First-principles data

non-crystalline SiO$_2$ with 4.1 surface OH groups per square nanometer, reaction [C2H3O2]* + Hf(NMe2)4 → NMe2* + [C2H3O2]Hf(NMe2)3 (Hf(NMe2)4 = tetrakis(dimethylamido)hafnium) at a full inhibitor layer of acetic acid (bound by AcOH + OH* → C2H3O2* + H2O; 3.4 per nm²), less one molecule per cell,, lateral cell area 1.45 nm², under 10 Pa of gas by transition-state theory on r2SCAN+rVV10 (remark: not checked against measurements; an unconfirmed saddle; one patch of a glass that a learned potential made; the slab has a lower form; with estimated vibrations) => log10 of the net turnover frequency in s⁻¹ at 150 °C, neglecting competing reactions 0.3, log10 of the net turnover frequency in s⁻¹ at 250 °C, neglecting competing reactions -0.8, log10 of the net turnover frequency in s⁻¹ at 350 °C, neglecting competing reactions -1.5
bare Mo(110) surface, reaction Mo(cht)(CO)3 → Mo(cht)(CO)3* (between the inhibitors; Mo(cht)(CO)3 = tricarbonyl(cycloheptatriene)molybdenum) at a full inhibitor layer of bis(dimethylamino)dimethylsilane (bound by SiMe2(NMe2)2 → SiC6H17N2* + ½ H2; 2.0 per nm²), lateral cell area 1.54 nm², under 10 Pa of gas by transition-state theory on r2SCAN+rVV10 (remark: not checked against measurements; from a constrained structure, not a true saddle; the inhibitors move aside, over an unknown barrier; the top may be a constrained point on the way into the layer; with estimated vibrations) => log10 of the net turnover frequency in s⁻¹ at 150 °C, neglecting competing reactions -6.8, log10 of the net turnover frequency in s⁻¹ at 250 °C, neglecting competing reactions -6.2, log10 of the net turnover frequency in s⁻¹ at 350 °C, neglecting competing reactions -5.7
W(110), with half a layer of O in threefold hollows (2×1), reaction SiMe3(NMe2) → C5H14NSi* + H* (by C-H scission, on the surface's metal atoms; SiMe3(NMe2) = (dimethylamino)trimethylsilane), 1.13 nm² cell, gas at 10 Pa by transition-state theory on rev-vdW-DF2//r2SCAN+rVV10 (remark: this method missed its lab check on sticking probabilities; a lower path may exist; assumes that the H is carried off) => log10 of the net turnover frequency in s⁻¹ at 150 °C, neglecting competing reactions 4.3, log10 of the net turnover frequency in s⁻¹ at 250 °C, neglecting competing reactions 3.8, log10 of the net turnover frequency in s⁻¹ at 350 °C, neglecting competing reactions 3.2, log10 of the net turnover frequency in s⁻¹ at 450 °C, neglecting competing reactions 2.8
a-Si$_3$N$_4$ with 4.3 NH$_2$/nm² and 4.3 NH/nm², reaction N-H* + Ru(EtCp)(dmpd) → N-Ru(EtCp)* + Hdmpd (Ru(EtCp)(dmpd) = (2,4-dimethylpentadienyl)(ethylcyclopentadienyl)ruthenium) at a full inhibitor layer of acetylacetone (enol) (bound by Hacac + NH2* → C5H7O2* + NH3; 3.4 per nm²), lateral cell area 1.16 nm², under 10 Pa of gas by transition-state theory on optB88-vdW//r2SCAN+rVV10 (remark: not checked against measurements; from a constrained structure, not a true saddle; its edge-sharing tetrahedra may be unusually reactive; one patch of a glass that a learned potential made; other bonds change too; the final products' energy is unknown; the slab has a lower form; with estimated vibrations) => log10 of the net turnover frequency in s⁻¹ at 150 °C, neglecting competing reactions -60.1, log10 of the net turnover frequency in s⁻¹ at 250 °C, neglecting competing reactions -48.8, log10 of the net turnover frequency in s⁻¹ at 350 °C, neglecting competing reactions -41.1
bare Ru(0001), reaction [C4H9S]* + HfCp(NMe2)3 → NMe2* + [C4H9S]Hf(C5H5)(NMe2)2 (HfCp(NMe2)3 = (cyclopentadienyl)tris(dimethylamido)hafnium) at a full inhibitor layer of butanethiol (bound by BuSH → C4H9S* + ½ H2; 5.7 per nm²), 1.57 nm² cell, gas at 10 Pa by transition-state theory on rev-vdW-DF2//r2SCAN+rVV10 (remark: not checked against measurements; a structure isn't fully relaxed; a surface atom is drawn up, over an unknown barrier; an inhibitor lifts off the surface, over an unknown barrier; from a constrained structure, not a true saddle; the final products' energy is unknown; with estimated vibrations) => log10 of the net turnover frequency in s⁻¹ at 150 °C, neglecting competing reactions -77.2, log10 of the net turnover frequency in s⁻¹ at 250 °C, neglecting competing reactions -63.8, log10 of the net turnover frequency in s⁻¹ at 350 °C, neglecting competing reactions -54.7
clean TiN(100), reaction Mo(PhEt)2 → Mo(PhEt)* + PhEt* (Mo(PhEt)2 = bis(ethylbenzene)molybdenum) at a full inhibitor layer of aniline (bound by aniline → C6H6N* + ½ H2; 4.5 per nm²), lateral cell area 1.78 nm², under 10 Pa of gas by transition-state theory on rev-vdW-DF2//r2SCAN+rVV10 (remark: not checked against measurements; a structure isn't fully relaxed; a surface atom is drawn up, over an unknown barrier; from a constrained structure, not a true saddle; its electronic state is in doubt; the final products' energy is unknown; with estimated vibrations) => log10 of the net turnover frequency in s⁻¹ at 150 °C, neglecting competing reactions -60.8, log10 of the net turnover frequency in s⁻¹ at 250 °C, neglecting competing reactions -49.5, log10 of the net turnover frequency in s⁻¹ at 350 °C, neglecting competing reactions -41.8
bare Cu(111) surface, reaction Ru(tmm)(CO)3 → Ru(CO)3* + tmm* (Ru(tmm)(CO)3 = tricarbonyl(trimethylenemethane)ruthenium) at a full inhibitor layer of benzenethiol (bound by PhSH → C6H5S* + ½ H2; 5.4 per nm²), lateral cell area 1.48 nm², under 10 Pa of gas by transition-state theory on optB88-vdW//r2SCAN+rVV10 (remark: not checked against measurements; a surface atom is drawn up, over an unknown barrier; from a constrained structure, not a true saddle; its electronic state is in doubt; the final products' energy is unknown; with estimated vibrations) => log10 of the net turnover frequency in s⁻¹ at 150 °C, neglecting competing reactions -34.3, log10 of the net turnover frequency in s⁻¹ at 250 °C, neglecting competing reactions -27.8, log10 of the net turnover frequency in s⁻¹ at 350 °C, neglecting competing reactions -23.4
amorphous HfO2 with 6.7 OH per nm², reaction C6H15OSi* + H* → C6H16OSi at a full inhibitor layer of butyl(dimethylamino)dimethylsilane (bound by SiMe2(nBu)(NMe2) + H* → SiC6H15* + C2H7N; 2.5 per nm²), 1.19 nm² cell by transition-state theory on HSE06-D3(BJ)//r2SCAN+rVV10 (remark: r2SCAN+rVV10 missed its lab check on layers' densities and losses; crowded by its periodic images; one patch of a glass that a learned potential made; other bonds change too; the loss may only thin the layer) => log10 of the net turnover frequency in s⁻¹ at 150 °C, neglecting competing reactions -0.5, log10 of the net turnover frequency in s⁻¹ at 250 °C, neglecting competing reactions 3.6, log10 of the net turnover frequency in s⁻¹ at 350 °C, neglecting competing reactions 6.3, log10 of the net turnover frequency in s⁻¹ at 450 °C, neglecting competing reactions 8.3